DFT-PBEsol gives HfSnS4 in P21/m a calculated smallest direct gap of 1.428 eV.

SCAN+rVV10 gives W_Ta (site 2 of 2) in Ta4ZrC5 in I4/mmm (1 in 20) (remark: doubtful: it includes the strain energy of another functional's geometry) a substitution energy of 1.95 eV.

DFT (r2SCAN) predicts that Rb substituting for K in KTe3O6F in R-3 (1 in 4) has a lattice constant a of 9.472 Å, a lattice constant c of 14.26 Å, a mean distance from the doped site to its 7 nearest neighbours of 2.927 Å and a change in volume per atom of 1.242 %.

In the lab, undoped TiO2 (phase not stated) shows a band gap of 3.0 eV (298 K). DFT (r2SCAN) predicts that Lu substituting for Ti in baddeleyite-type TiO2 in P21/c (1 in 8) has a calculated widest gap near the Fermi level of 2.612 eV and a calculated gap between filled and empty levels of 0.000 eV.

DFT-PBEsol predicts that Bi_Co in thortveitite-type Co2P2O7 (1 in 6) has a net spin moment of the cell of 14 μB and a largest spin moment on one atom of 2.467 μB.

DFT-PBEsol gives the (100) surface of Cu2InSi in P21/m (7.9 Å film) a surface energy of 1.27 J/m2.

DFT-PBEsol gives a neutral Se-on-Bi antisite in GeBi2Se4 in R-3m (under +0.8% of biaxial strain in the (0001) plane (on the ordered crystal's own axes), 28-atom cell) a density of states within about 0.4 eV of the Fermi level of 0.425 states/eV per atom.

GAM gives Ni3Si4 in C2/m a volume of 11.7 Å³/atom.

AM05 gives Bi substituting for Si in NiSi in Pmmn (1 in 16) (remark: doubtful: it includes the strain energy of another functional's geometry) a substitution energy of 3.80 eV.

MACE-MPA-0 (machine-learned potential) gives ScInO in R-3m (remark: without LO-TO splitting) a highest zone-center phonon of 425 cm-1.

DFT (LDA) gives RuPd2O6 in P-31m (remark: doubtful: it includes the strain energy of another functional's geometry) a formation energy of -0.75 eV/atom.

DFT (LDA) predicts that the (10-10) surface of Pb3SnS4 in R-3m (3.6 Å film) has an ionization potential of 4.81 eV.

DFT (r2SCAN) gives GaZn2Sr3 in P-3m1 a density of 4.391 g/cm³, a mean distance to the nearest neighbour of 3.326 Å, a lattice constant a of 5.481 Å, a lattice constant c of 13.47 Å and a mean distance from Sr to its 8 nearest neighbours of 3.360 Å.

DFT (r2SCAN) gives vanadium at the silicon position in 3C-SiC in F-43m (3.7% V) a net spin moment of the cell of 1 μB and a largest spin moment on one atom of 0.831 μB.

DFT (r2SCAN) predicts that Mn3P in I-4 has a magnetic moment of 2.35 μB/atom.

r²SCAN+rVV10 gives the (001) face of CoTiP in Pnma (13.5 Å film) a density of states within about 0.2 eV of the Fermi level of 0.637 states/eV per atom.